When KIrF6 (R-3m) is calculated with r2SCAN, the volume is 15 Å³/atom.